Simulation summary

formula & symmetry & system & method & remark & result \\
\hline
LaSO & #64 & N dopant on a S site (N$_\text{S}$), 25% N & DFT (PBEsol) & doubtful: the moment doesn't fit the electron count, so bands are partly filled on this k-mesh & net spin moment of the cell 0.900 μB; largest spin moment on one atom 0.297 μB \\
Ge$_{3}$C & #187 & - & DFT (PBE) & - & calculated band gap 0.00 eV \\
TaNbW2Se8 & Pmm2 & - & DFT-LDA & - & density of states within about 0.4 eV of the Fermi level 0.359 states/eV per atom \\
litharge (lead(II) oxide) & - & 2D form, 1 layer & PBE0@PBE & - & ionization energy 5.83 eV \\
AlGaP$_{2}$ (11-20) surface & #156 & 9.6 Å film & SCAN & doubtful: it includes the strain energy of another functional's geometry & surface energy 0.91 J/m2 \\
ZnO & - & (10-10) film, about 11 Å thick & DFT (PBEsol) & - & calculated band gap 0.86 eV \\
MoTiSe$_{2}$Te$_{2}$ & #156 & neutral missing Ti atom (V$_\text{Ti}$), 24-atom cell & rev-vdW-DF2 & - & density of states within about 0.4 eV of the Fermi level 0.327 states/eV per atom \\
Sn3Si & P-4m2 & - & PET-OMat-S (machine-learned potential) & - & volume 32.2 Å³/atom \\
Al$_{4}$ZnMgO$_{8}$ & #119 & In dopant on an Al site (In$_\text{Al}$), 1 in 8 & DFT (PBEsol) & - & calculated widest gap near the Fermi level 3.538 eV; calculated gap between filled and empty levels 3.538 eV \\
Si$_{2}$GeSn (11-20) surface & #156 & 6.1 Å film, hydrogen-capped & DFT (PBE) & - & ionization energy 5.04 eV \\
SrSbBr (100) surface & #43 & 3.7 Å film & DFT (PBEsol) & doubtful: the cells may differ in a second way, such as a distortion that only some of them made, so their differences needn't come from the stated change & mean distance to the nearest neighbour 2.926 Å; distance between the film's outermost nuclei 3.590 Å; shortest distance between two atoms 2.828 Å \\
SnGe2Te3 & Cm & (010) surface, 6.5 Å film & TPSS & doubtful: it includes the strain energy of another functional's geometry & surface energy 0.32 J/m2 \\